{"formula": "beta1-Ni3Si", "xc": "r²SCAN", "spin polarisation of the current, negative for the minority spin [%]": 0.00, "lowest plasma frequency of any direction [eV]": 1.97, "highest plasma frequency of any direction [eV]": 1.97, "resistivity times mean free path [10⁻¹⁶ Ω m²]": 24.0, "resistivity times mean free path, along the best axis [10⁻¹⁶ Ω m²]": 24.0, "resistivity times mean free path, along the worst axis [10⁻¹⁶ Ω m²]": 24.0}
{"formula": "Er2MnIr3", "sg": "P63/mmc", "xc": "r²SCAN", "spin polarisation of the current, negative for the minority spin [%]": 0.00, "lowest plasma frequency of any direction [eV]": 1.55, "highest plasma frequency of any direction [eV]": 1.78, "resistivity times mean free path [10⁻¹⁶ Ω m²]": 31.4, "resistivity times mean free path, along the best axis [10⁻¹⁶ Ω m²]": 28.9, "resistivity times mean free path, along the worst axis [10⁻¹⁶ Ω m²]": 38.2}
{"formula": "Al3Cu2Er3Ni", "sg": "P-62m, #189", "xc": "r²SCAN", "spin polarisation of the current, negative for the minority spin [%]": 0.00, "lowest plasma frequency of any direction [eV]": 3.78, "highest plasma frequency of any direction [eV]": 4.56, "resistivity times mean free path [10⁻¹⁶ Ω m²]": 13.1, "resistivity times mean free path, along the best axis [10⁻¹⁶ Ω m²]": 9.8, "resistivity times mean free path, along the worst axis [10⁻¹⁶ Ω m²]": 15.8}
{"formula": "Al6NbTa", "sg": "P4/mmm, #123", "xc": "r²SCAN", "spin polarisation of the current, negative for the minority spin [%]": 0.00, "lowest plasma frequency of any direction [eV]": 1.64, "highest plasma frequency of any direction [eV]": 1.83, "resistivity times mean free path [10⁻¹⁶ Ω m²]": 69.1, "resistivity times mean free path, along the best axis [10⁻¹⁶ Ω m²]": 57.1, "resistivity times mean free path, along the worst axis [10⁻¹⁶ Ω m²]": 77.2}
{"formula": "FeGa2Al6", "sg": "I4/mmm", "xc": "r²SCAN", "spin polarisation of the current, negative for the minority spin [%]": 0.00, "lowest plasma frequency of any direction [eV]": 3.84, "highest plasma frequency of any direction [eV]": 7.11, "resistivity times mean free path [10⁻¹⁶ Ω m²]": 10.9, "resistivity times mean free path, along the best axis [10⁻¹⁶ Ω m²]": 8.5, "resistivity times mean free path, along the worst axis [10⁻¹⁶ Ω m²]": 24.5}